Calculated properties

Calculations on gaseous MoCpCl2 (name: dichloro(cyclopentadienyl)molybdenum) with binary-encounter-Bethe (BEB) theory on G0W0 levels//ωB97X-D3(BJ) (remark: not checked against measurements) yield an electron-impact ionization rate coefficient (Maxwellian electrons, kT = 2 eV) of 9.5e-16 m³/s, an electron-impact ionization rate coefficient (Maxwellian electrons, kT = 3 eV) of 6.8e-15 m³/s, an electron-impact ionization rate coefficient (Maxwellian electrons, kT = 5 eV) of 3.9e-14 m³/s and an electron-impact ionization rate coefficient (Maxwellian electrons, kT = 10 eV) of 1.9e-13 m³/s.